Computed values

Crystal  Functional  Favoured charge state q for E_F in the middle of the gap [e]
an adatom of Br on free-standing monolayer 2H-MoS2  rev-vdW-DF2  0.00
O_ad on free-standing ML 2H-WSe2  rev-vdW-DF2  0.00